DFT results

At the r2SCAN-D4//ωB97X-D3(BJ) level, the gas-phase dissociative electron attachment e⁻ + TiCl(NMe2) → TiCl⁻ + NMe2 (remark: not checked against measurements) shows a 0 K thermochemical threshold energy of 2.62 eV. According to B2GP-PLYP-D3(BJ)//ωB97X-D3(BJ), the gas-phase dissociative ionization e⁻ + SnMeBr3 → SnMeBr2 + Br⁺ + 2 e⁻ (remark: not checked against measurements) has a 0 K thermochemical threshold energy of 14.86 eV. At the B2GP-PLYP-D3(BJ)//ωB97X-D3(BJ) level, dissociative electron capture by gaseous W(C6H6)(CO)2 to form the W(C6H6)(CO)⁻ anion and neutral CO (remark: not checked against measurements; a ground state's spin is unsure) shows a 0 K thermochemical threshold energy of 1.51 eV. According to ωB97M-V//ωB97X-D3(BJ), the gas-phase dissociative ionization e⁻ + Al(SiMe3)Cl → Al(SiMe3)⁺ + Cl + 2 e⁻ (remark: not checked against measurements) has a 0 K thermochemical threshold energy of 10.45 eV. According to r2SCAN-D4//ωB97X-D3(BJ), the electron-attachment-induced cleavage of vapor-phase FeF2(CO)2 into neutral FeF(CO)2 and the atomic fluorine anion (remark: not checked against measurements; a ground state's spin is unsure) has a 0 K thermochemical threshold energy of 0.90 eV. At the r2SCAN-D4//ωB97X-D3(BJ) level, the gas-phase dissociative electron attachment e⁻ + WHCl5 → WHCl4⁻ + Cl (remark: not checked against measurements) shows a 0 K thermochemical threshold energy of -0.48 eV. According to PBE0-D3(BJ)//ωB97X-D3(BJ), the gas-phase dissociative electron attachment e⁻ + Ru(Me-amd)2(CO)2 → Ru(Me-amd)(CO)2⁻ + Me-amd (Me-amd: N,N'-dimethylacetamidinato) (remark: not checked against measurements) has a 0 K thermochemical threshold energy of 1.40 eV. At the PBE0-D3(BJ)//ωB97X-D3(BJ) level, the gas-phase dissociative electron attachment e⁻ + C(OH) → C + OH⁻ (remark: not checked against measurements) shows a 0 K thermochemical threshold energy of 4.06 eV. According to PBE0-D3(BJ)//ωB97X-D3(BJ), the gas-phase dissociative ionization e⁻ + AlMe2(NH2) → AlMe(NH2)⁺ + CH3 + 2 e⁻ (remark: not checked against measurements) has a 0 K thermochemical threshold energy of 9.89 eV. At the CCSD(T)//ωB97X-D3(BJ) level, the electron-attachment-induced cleavage of vapor-phase CuCl2 into neutral CuCl and the atomic chlorine anion (remark: not checked against measurements) shows a 0 K thermochemical threshold energy of -1.04 eV. According to r2SCAN-D4//ωB97X-D3(BJ), the gas-phase dissociative ionization e⁻ + Sn(tBu) → Sn⁺ + tBu + 2 e⁻ (remark: not checked against measurements) has a 0 K thermochemical threshold energy of 8.82 eV. At the B2GP-PLYP-D3(BJ)//ωB97X-D3(BJ) level, the process RuHCl(g) + e⁻ → RuH(g) + Cl⁺(g) + 2e⁻ (remark: not checked against measurements; a ground state's spin is unsure) shows a 0 K thermochemical threshold energy of 16.32 eV. At the ωB97M-V//ωB97X-D3(BJ) level, the gas-phase electron-impact dissociative ionization e + SO2F → SOF⁺ + O + 2e (remark: not checked against measurements) shows a 0 K thermochemical threshold energy of 13.33 eV. According to B2GP-PLYP-D3(BJ)//ωB97X-D3(BJ), the gas-phase dissociative electron attachment e⁻ + Rh(C5Me5) → Rh⁻ + C5Me5 (remark: not checked against measurements; an atom's spin-orbit lowering may be too small) has a 0 K thermochemical threshold energy of 2.13 eV. According to PBE0-D3(BJ)//ωB97X-D3(BJ), the gas-phase dissociative ionization e⁻ + Nb(NtBu)Cl2 → Nb(NtBu)Cl + Cl⁺ + 2 e⁻ (remark: not checked against measurements) has a 0 K thermochemical threshold energy of 17.87 eV. At the B2GP-PLYP-D3(BJ)//ωB97X-D3(BJ) level, the Cl⁻/NiCl2(py) DEA channel (gas phase, NiCl(py) as the neutral fragment) (py: pyridine) (remark: not checked against measurements) shows a 0 K thermochemical threshold energy of -0.67 eV. According to B2GP-PLYP-D3(BJ)//ωB97X-D3(BJ), dissociative electron capture by gaseous Hf(OH)3 to form the Hf(OH)2⁻ anion and neutral OH (remark: not checked against measurements) has a 0 K thermochemical threshold energy of 5.31 eV. At the r2SCAN-D4//ωB97X-D3(BJ) level, the gas-phase electron-impact dissociative ionization e + TiCl2Br2 → TiCl2Br⁺ + Br + 2e (remark: not checked against measurements) shows a 0 K thermochemical threshold energy of 12.08 eV. At the ωB97M-V//ωB97X-D3(BJ) level, the gas-phase dissociative ionization e⁻ + SnMe3(dmp) → SnMe3 + dmp⁺ (rearranged) + 2 e⁻ (dmp: 3-dimethylaminopropyl) (remark: not checked against measurements) shows a 0 K thermochemical threshold energy of 7.89 eV. At the CCSD(T)//ωB97X-D3(BJ) level, the gas-phase electron-impact dissociative ionization e + CCl2Br2 → CClBr2⁺ + Cl + 2e shows a 0 K thermochemical threshold energy of 10.79 eV. According to B2GP-PLYP-D3(BJ)//ωB97X-D3(BJ), the gas-phase dissociative ionization e⁻ + GeCl2(thf) → GeCl(thf) + Cl⁺ + 2 e⁻ (thf: tetrahydrofuran) (remark: not checked against measurements) has a 0 K thermochemical threshold energy of 17.01 eV. According to CCSD(T)//ωB97X-D3(BJ), the gas-phase dissociative electron attachment e⁻ + Mg(allyl)2 → Mg(allyl) + allyl⁻ (remark: not checked against measurements) has a 0 K thermochemical threshold energy of 1.76 eV. At the ωB97M-V//ωB97X-D3(BJ) level, the gas-phase dissociative ionization e⁻ + Mo(NtBu)H2 → MoH2 + NtBu⁺ (rearranged) + 2 e⁻ (remark: not checked against measurements; unsure, as CCSD(T) disagrees) shows a 0 K thermochemical threshold energy of 10.39 eV. At the ωB97M-V//ωB97X-D3(BJ) level, the gas-phase dissociative electron attachment e⁻ + AlCl2(OiPr) → AlCl(OiPr) + Cl⁻ (remark: not checked against measurements) shows a 0 K thermochemical threshold energy of 1.54 eV.